{"compound": "Br1 Cl3 Li4", "space_group": "Pm-3m, No. 221", "method": "r2SCAN+D3(BJ)", "energy of formation [eV per atom]": -2.07}
{"compound": "Mg2Pd3Sn", "space_group": "P-3m1", "method": "optB88-vdW", "energy of formation [eV per atom]": -0.71}
{"compound": "CdHg2Zn2Se5", "space_group": "R3m", "method": "vdW-DF3-opt2", "energy of formation [eV per atom]": -0.40}
{"compound": "Ag1 P1 S3", "space_group": "Immm, No. 71", "method": "LDA", "remark": "doubtful: it relaxed to a cell whose proportions differ from the given one's by over 8%", "energy of formation [eV per atom]": -0.02}
{"compound": "P2 Ru2 Y1", "space_group": "I4/mmm, No. 139", "method": "r2SCAN+rVV10", "energy of formation [eV per atom]": -1.15}
{"compound": "Cs2 S1 Sb2 Te3", "space_group": "P1, No. 1", "method": "LDA", "remark": "doubtful: it includes the strain energy of another functional's geometry", "energy of formation [eV per atom]": -0.53}
{"compound": "TaPdCu4", "space_group": "F-43m", "method": "r2SCAN", "energy of formation [eV per atom]": -0.10}
{"compound": "Cd3 Hg3 Se5 Te1", "space_group": "P3m1, No. 156", "method": "r2SCAN+SOC", "remark": "doubtful: it includes the strain energy of another functional's geometry", "energy of formation [eV per atom]": -0.49}
{"compound": "Li2Ni4AsP3", "space_group": "Amm2", "method": "PET-OMat-S (machine-learned potential)", "energy of formation [eV per atom]": -0.55}
{"compound": "SrAuSb", "space_group": "P-6m2", "method": "SevenNet-l3i5 (machine-learned potential)", "energy of formation [eV per atom]": -0.87}
{"compound": "Ru1 Sc2 Zn2", "space_group": "I4/mmm, No. 139", "method": "AM05", "remark": "doubtful: it includes the strain energy of another functional's geometry", "energy of formation [eV per atom]": -0.40}
{"compound": "Ag2 B1 Ga1 S3 Se1", "space_group": "P1, No. 1", "method": "PBEsol", "energy of formation [eV per atom]": -0.37}
{"compound": "C4 Cd1 Hg1 N4 S2 Se2", "space_group": "C2, No. 5", "method": "r2SCAN", "energy of formation [eV per atom]": 0.16}
{"compound": "Hf1 S2 Se2 Te1", "space_group": "P-1, No. 2", "method": "r2SCAN+D3(BJ)", "energy of formation [eV per atom]": -0.84}
{"compound": "HfZrS4", "space_group": "P2/m", "method": "vdW-DF3-opt2", "remark": "doubtful: it includes the strain energy of another functional's geometry", "energy of formation [eV per atom]": -1.73}
{"compound": "Au2 Ge3 Pd2 Si1 Sr2", "space_group": "C2, No. 5", "method": "r2SCAN", "energy of formation [eV per atom]": -0.63}
{"compound": "Ga1 Ti1 Zr4", "space_group": "P4/mmm, No. 123", "method": "WC", "remark": "doubtful: it includes the strain energy of another functional's geometry", "energy of formation [eV per atom]": -0.15}
{"compound": "C1 Y2", "space_group": "P-3m1, No. 164", "method": "HSE06", "remark": "doubtful: it includes the strain energy of another functional's geometry", "energy of formation [eV per atom]": -0.39}
{"compound": "La1 Mg1 Pd2", "space_group": "R-3m, No. 166", "method": "MACE-MPA-0 (machine-learned potential)", "energy of formation [eV per atom]": -0.77}
{"compound": "N1 Ru1 Ta1", "space_group": "P4/nmm, No. 129", "method": "PET-OMAD-S (machine-learned potential)", "energy of formation [eV per atom]": -0.73}
{"compound": "Ti2PdCu", "space_group": "P4/mmm", "method": "MACE-MPA-0 (machine-learned potential)", "remark": "doubtful: it relaxed to a cell whose proportions differ from the given one's by over 8%", "energy of formation [eV per atom]": -0.28}
{"compound": "Al1 Ba2 Si3", "space_group": "Imm2, No. 44", "method": "PBEsol", "energy of formation [eV per atom]": -0.37}
{"compound": "Rb4HI2Cl", "space_group": "Cmmm", "method": "r2SCAN", "energy of formation [eV per atom]": -1.47}
{"compound": "Au2 Cu2 Mg2 Sc1 Zr1", "space_group": "P-4m2, No. 115", "method": "PET-OMat-S (machine-learned potential)", "energy of formation [eV per atom]": -0.45}
{"compound": "Au1 Li2 P1 Se4", "space_group": "I-42m, No. 121", "method": "PBEsol+D4", "energy of formation [eV per atom]": -0.43}
{"compound": "Al1 Lu2 O6 Sc1", "space_group": "C2/m, No. 12", "method": "HSE06", "energy of formation [eV per atom]": -3.48}
{"compound": "Cu1 Ge1 P1 Te1", "space_group": "R3m, No. 160", "method": "PET-OMAD-S (machine-learned potential)", "energy of formation [eV per atom]": 0.01}
{"compound": "Ge1 Si1 W2", "space_group": "Fm-3m, No. 225", "method": "RPA@r2SCAN", "energy of formation [eV per atom]": 0.34}
{"compound": "As1 Ga2 In2 P2 Sb1", "space_group": "P2, No. 3", "method": "N12", "energy of formation [eV per atom]": -0.17}
{"compound": "Cu1 Mo1", "space_group": "Pmma, No. 51", "method": "r2SCAN", "energy of formation [eV per atom]": 0.26}
{"compound": "Ir1 La1 Sr1", "space_group": "Cmcm, No. 63", "method": "MACE-MPA-0 (machine-learned potential)", "energy of formation [eV per atom]": -0.44}
{"compound": "Ag2 Ca1 Se4", "space_group": "I4₁/a, No. 88", "method": "PBEsol", "energy of formation [eV per atom]": -0.50}